DFT results

Q: What does r²SCAN+rVV10 give for Ni substituting for Al at the coincidence interface of NiAl(110) with two sheets of graphene (most stable site, one antisite atom per 1.04 nm², matched at 9:20 surface cells, rotated by 30°, graphene strained by 0.8% and -1.2%) (remark: an idealized interface, with no sites tried inside the graphene)?
A: The shortest Ni-Ni distance from the antisite atom is 2.40 Å, the shortest Ni-Al distance from the antisite atom is 2.77 Å, the Bader charge of the Ni antisite atom is -0.19 e, the Hirshfeld magnetic moment of the Ni antisite atom is 0.00 μB and the Voronoi volume of the Ni antisite atom is 11.3 Å³.